{"formula": "CoAg", "sg": "P3m1", "xc": "DFT-PBEsol", "N(E) within ~0.2 eV of EF [states/eV per atom]": 0.585, "mean carrier speed at the Fermi energy [10⁵ m/s]": 4.700, "degree of spin polarisation around EF [%]": -48.28, "max. atomic spin moment ms [Bohr magnetons]": 1.703, "magnetocrystalline anisotropy K per atom (K > 0 for an easy axis) [meV/atom]": 0.109, "MCA energy density (+ easy axis, − easy plane) [MJ/m³]": 1.277}
{"formula": "Cd2PtSn", "sg": "Cmc21", "xc": "DFT-PBEsol", "N(E) within ~0.2 eV of EF [states/eV per atom]": 0.340}